At the isotropic Eliashberg theory in PBEsol level, PdBaH2 in P4/mmm shows an isotropic Eliashberg Tc of 0.3 K.
At the HSE06 hybrid DFT level, VNiCs2I6 in Fm-3m shows a calculated bandgap of 1.61 eV.